Simulation summary

Within HSE06 hybrid DFT, an N vacancy with added F near the Si2N2O/Si(001) interface (distance from interface 1 into the Si: 0.2 Å) (remark: one site in one model; not checked against measurements) is found to have a F binding energy (positive if bound) relative to interstitial F 3.3 Å into amorphous Si2N2O, Fermi level at the CBM of Si of 1.38 eV.